Simulation summary

1. CdPbTeO6 in P312: HSE06 (remark: without LO-TO splitting) highest-frequency Γ mode without LO–TO splitting 695 1/cm